First-principles data

formula & space group & case & method & remark & isotropic ¹³⁹La hyperfine coupling a [MHz] & axial ¹³⁹La hyperfine coupling b (A∥ = a + 2b) [MHz] \\
\hline
hexagonal La2O3 & P-3m1 & Co on La's site, charge -2, spin 1, about C1 symmetry, nucleus: La with 7 O at 2.36 to 2.74 Å and 1 Co at 3.08 Å, 3.08 Å from the atom with the most spin & PBEsol on HSE06 geometries & hardly checked against measurements for such a metal; the isotropic part lacks core polarization & -3.64 & -0.54 \\
monoclinic ZrO$_2$ & P2$_1$/c & chlorine replacing oxygen adjacent to lanthanum replacing zirconium, charge +1, spin 1/2, on the O site with 3 Zr at a mean 2.09 Å, about C1 symmetry, nucleus: La with 6 O at 2.25 to 2.46 Å and 1 Cl at 2.84 Å, part of the defect, 3.75 Å from the atom with the most spin & PBEsol on HSE06 geometries & this charge is never the stable one; the isotropic part lacks core polarization & -0.25 & -0.44 \\
HfSiO4 & I41/amd & La on Hf's site next to La on Hf's site, charge 0, spin 1, about C1 symmetry, nucleus: La with 8 O at 2.27 to 2.52 Å, part of the defect, 6.05 Å from the atom with the most spin & DD-PBE0 on HSE06 geometries & the defect's images may have set the spin's place; the isotropic part lacks core polarization & -25.2 & 30.0 \\
ordered Hf$_{0.5}$Zr$_{0.5}$O$_2$ & Pc & lanthanum replacing zirconium adjacent to tantalum replacing hafnium, polar orthorhombic phase, Hf and Zr in alternate (001) planes, charge -1, spin 1/2, about C1 symmetry, nucleus: La with 8 O at 2.25 to 2.93 Å, part of the defect, 3.74 Å from the atom with the most spin & r²SCAN on HSE06 geometries & hardly checked against measurements for such a metal; the isotropic part lacks core polarization & -0.59 & 0.48 \\
monoclinic HfO$_2$ & - & indium replacing hafnium adjacent to lanthanum replacing hafnium, charge -1, spin 1/2, about C1 symmetry, nucleus: La with 7 O at 2.24 to 2.48 Å, part of the defect, 4.42 Å from the atom with the most spin & r²SCAN on HSE06 geometries & this charge is never the stable one; the isotropic part lacks core polarization & 158 & 39.6 \\